{"formula": "a-SiO2, surface OH number density = 4.1 per nm²", "case": "etch step (*O)3Si(OH) + HCl(g) → (*O)2SiCl(OH) + *OH (HCl breaking the Si-O back bond), at a site where one Si atom starts bonded to O at 1.59, O at 1.61, O at 1.64, O at 1.65 Å, 1.45 nm² cell", "xc": "HSE06-D3(BJ)//r2SCAN+rVV10", "remark": "r2SCAN+rVV10 missed its lab check on barriers; one patch of a glass that a learned potential made; one site of one small amorphous model; the surface is metastable, as it has a lower form", "ΔE‡ relative to the adsorbed state [eV]": 1.25, "transition state energy with respect to the separated reactants [eV]": 0.76, "reverse barrier [eV]": 0.22}
{"formula": "(2×1) Si(100) with Cl on every dimer atom, one each", "case": "etch step (*Si)2SiCl2 + HCl(g) → (*Si)SiCl3 + *SiH (HCl breaking the Si-Si back bond; once the site has reacted with 1 HCl), 1.18 nm² cell", "xc": "ωB97M-V//r2SCAN+rVV10 with a CCSD(T) cluster correction", "remark": "r2SCAN+rVV10 missed its lab check on barriers; includes the strain of a crowded layer", "ΔE‡ relative to the adsorbed state [eV]": 1.97, "transition state energy with respect to the separated reactants [eV]": 1.79, "reverse barrier [eV]": 2.48, "overall barrier height, max(E_j − E_i) for state j after state i [eV]": 1.97}
{"formula": "H-terminated Si0.5Ge0.5(100)-(2×1) with one H per dimer atom", "case": "reaction Si-H* + ZnEt2 → Si-ZnEt* + C2H6 (ligand exchange on a hydrogen-ended surface), 1.22 nm² cell", "xc": "ωB97M-V//r2SCAN+rVV10 with a CCSD(T) cluster correction", "remark": "not checked against measurements; one random arrangement of the alloy", "transition-state energy relative to the adsorbed state [eV]": 1.58, "E_TS relative to separated reactants [eV]": 0.98, "reverse barrier from the adsorbed products [eV]": 2.35, "maximum uphill energy along the full pathway through desorption, from any state to any later one [eV]": 1.58}